Simulation summary

ZrF4 in amorphous form, reaction ZrI2* + F* + HI(g) → ZrI3* + HF(g) at a top Zr atom (originally bonded to 6 F), 1.39 nm² cell by RPBE//r2SCAN+rVV10 (remark: not checked against measurements; one site of one small amorphous model) -> reaction energy of the ligand's uptake 2.16 eV
fluorinated m-HfO2(-111) with 18.3 F/nm², reaction Hf* + F* + iPrOH(g) → Hf(OiPr)* + HF(g) at a top Hf atom (originally bonded to 6 F; already out on the surface, 6.3 Å from its lattice site), in a rebuilt form of the surface, 1.31 nm² cell by HSE06-D3(BJ)//r2SCAN+rVV10 (remark: not checked against measurements; a state may be metastable; the surface has many rebuilt forms, and lower ones may exist; the surface is metastable, as it has a lower form) -> reaction energy of the ligand's uptake 0.17 eV
α-AlF3 (11-20), reaction Al* + F* + SiBr4(g) → AlBr* + SiFBr3(g) at a top Al atom (originally bonded to 5 F), 1.39 nm² cell by r2SCAN+rVV10 (remark: not checked against measurements) -> reaction energy of the ligand's uptake -0.28 eV
β-ZrF4(-111) slab, reaction ZrH2* + F* + SiH4(g) → ZrH3* + SiH3F(g) at a top Zr atom (originally bonded to 6 F), 1.80 nm² cell by RPBE//r2SCAN+rVV10 (remark: not checked against measurements) -> reaction energy of the ligand's uptake 0.76 eV
(001) SnF4, reaction Sn* + F* + NH3(g) → Sn(NH2)* + HF(g) at a top Sn atom (originally bonded to 6 F), 1.65 nm² cell by r2SCAN+rVV10 (remark: not checked against measurements) -> reaction energy of the ligand's uptake 0.08 eV